Calculated properties

Q: What does PBEsol with a finer k-mesh on r²SCAN+rVV10 geometries give for a short-circuited Ru(0001)/Hf<sub>0.5</sub>Zr<sub>0.5</sub>O<sub>2</sub>(111)/Ru(0001) capacitor with a polar Pca2_1 film (6 cation planes thick, ordered alloy, hcp Ru strained to fit the film, abrupt single-domain model, polarization counted from cubic fluorite, with 1 O removed for each outermost cation at its top interface, polarized toward the top interface) (remark: not checked against measurements; includes any change in the interface's reconstruction)?
A: The energy change from the stoichiometric interface (relative to O2 at 0 K, uncorrected) is 4.03 eV per O removed.